Crystal & Case & Method & Remark & Energy change from the stoichiometric interface (relative to O2 at 0 K, uncorrected) [eV per O removed] \\
\hline
a shorted capacitor of polar (Pca21) ZrO2 (001) between Mo(110) electrodes & 8 cation planes thick, bcc Mo strained to fit the film, abrupt single-domain model, polarization counted from cubic fluorite, with 1 O removed for each outermost cation at its top interface, polarized away from the top interface & RPBE on r²SCAN+rVV10 geometries & not checked against measurements; an energy is sensitive to the k-mesh; includes any change in the interface's reconstruction & 3.70 \\
a shorted capacitor of polar (Pca21) HfO2 (001) between Mo(110) electrodes & 8 cation planes thick, bcc Mo strained to fit the film, abrupt single-domain model, polarization counted from cubic fluorite, with 1/2 O removed for each outermost cation at its top interface, polarized toward the top interface & LDA on r²SCAN+rVV10 geometries & not checked against measurements; includes any change in the interface's reconstruction & 5.06 \\
ferroelectric o-phase (Pca21) ZrO$_2$ (001) layer between two grounded Ti-terminated TiN (111) contacts & 8 cation planes thick, rock-salt TiN strained to fit the film, abrupt single-domain model, polarization counted from cubic fluorite, with 1/2 O removed for each outermost cation at its top interface, polarized away from the top interface & PBEsol on r²SCAN+rVV10 geometries & not checked against measurements; includes any change in the interface's reconstruction & 5.06 \\